At the r2SCAN+rVV10 level, Ca/Hf co-doped BaTiO3 perovskite (4 Ca replacing Ba and 4 Hf replacing Ti per 8 f.u.) (SQS, no configurational averaging, zero stress, space group: P1, pseudocubic axes: a ≤ b ≤ c) (remark: not checked against measurements; the perovskite cell's tilts and polarity may come from its cation order) shows a largest absolute difference between a cell angle and 90° of 0.1 deg.